DFT results

According to r2SCAN, an O_Se-P_Se pair in 2H-tungsten diselenide (space group P6_3/mmc, hexagonal) (2H polytype, at the measured lattice, charge -1, C3v symmetry, local vibrational mode: the 4th highest of 5, 2-fold degenerate) (remark: may lie within the host's longitudinal optical band) has a fractional contribution of the defect's phosphorus atom to the kinetic energy of the mode of 0.87, a fraction of the mode's kinetic energy on a W atom 2.07 Å from the defect's O atom (largest fraction among 3 such atoms) of 0.04, a mode KE fraction on one W at 2.07 Å from defect O (2nd highest of 3 values) of 0.04 and a 3rd largest fractional contribution to the mode kinetic energy among the 3 W neighbors 2.07 Å away from the O of the defect of 0.03.
At the r2SCAN level, interstitial O near the interface of amorphous La2O3 on amorphous SiO2 (2.0 Å into the amorphous SiO2 from interface 1, bonded to 1 La + 1 O + 1 Si at charge 0, bonded to 2 Si at charge -2) (remark: one site in one model; includes a wider rearrangement of the stack; the defect moves or rebonds away from this site; not converged with the cell's size; its depth differs with its charge; the same calculation in HSE06 missed its lab check) shows an effective electron correlation energy, U_eff, of the defect in charge state -1 of -1.61 eV.